crystal; symmetry; method; remark; surface band gap as a percentage of the bulk gap at the semi-local level [%]
mullite-type PbAlO(BO₃); -; derived from a search for surface states (r2SCAN); may differ on a face or cut of like energy; 58
orthorhombic MgGeN2; Pna21; derived from a search for surface states (r2SCAN+rVV10); may differ on a face or cut of like energy; 82